{"formula": "Sr2MgSn3", "sg": "Cm", "xc": "DFT-HSE06", "theoretical E_g [eV]": 0.00}
{"formula": "Fe5Co2Pd", "sg": "I-4m2", "case": "+0.5% biaxial strain in the (001) plane", "xc": "DFT-PBEsol", "theoretical E_g [eV]": 0.00}
{"formula": "C6H10INO2", "sg": "P-1", "case": "at 4 GPa", "xc": "DD-r²SCANH", "theoretical E_g [eV]": 6.31}
{"formula": "Pt-In compound Pt2In", "sg": "P63/mmc", "case": "-1% biaxial strain parallel to (0001)", "xc": "LDA (VWN)", "theoretical E_g [eV]": 0.00}
{"formula": "CeCoAs2 (cerium cobalt arsenide)", "sg": "P4/nmm", "xc": "PBEsol+SOC", "theoretical E_g [eV]": 0.00}
{"formula": "CaAu2", "sg": "P6/mmm", "xc": "HSE12s", "theoretical E_g [eV]": 0.00}
{"formula": "ordered Ge0.5Sn0.5Te", "sg": "P4/mmm", "case": "under +1.5% shear between [001] and [110]", "xc": "DFT-PBEsol", "theoretical E_g [eV]": 0.00}
{"formula": "HfTiNbN3 (hafnium titanium niobium nitride)", "sg": "P3m1", "xc": "DFT-HSE06", "theoretical E_g [eV]": 0.00}